| compound | space group | case | method | result |
|---|---|---|---|---|
| Nb2SbO7F | Cmmm | (001) biaxial strain, ε = +1.5% | HSE06 hybrid DFT | longest distance from F to its first shell of neighbours 2.139 Å; strain normal to the (001) plane -0.230 % |
| CClF3 (CFC-13) | Cmc21 | at 2 GPa | HSE06+D3 | longest distance from F to its first shell of neighbours 1.333 Å; change in volume -15.91 % |
| CuGeF4 | C2/c | at 6 GPa | r2SCAN meta-GGA | longest distance from F to its first shell of neighbours 2.217 Å; change in volume -10.88 % |
| SiF4 (tetrafluorosilane) | C2/c | (001) biaxial strain, ε = +1% | HSE06+D3 | longest distance from F to its first shell of neighbours 1.564 Å; strain normal to the (001) plane -0.742 % |